Computed values

Task: estimate the PET-OMat-S (machine-learned potential) result for ZrSi3C2Ge2 (space group P3m1) (remark: doubtful: it includes the strain energy of another functional's geometry).
Answer: formation enthalpy 0.12 eV atom⁻¹

Task: estimate the DFT-r2SCAN result for InAlSb2 (space group P-4m2) ((001) plane strained biaxially by -0.75%).
Answer: strain energy 0.847 meV atom⁻¹ and mean in-plane stress σ_∥ (positive = tensile) -0.574 GPa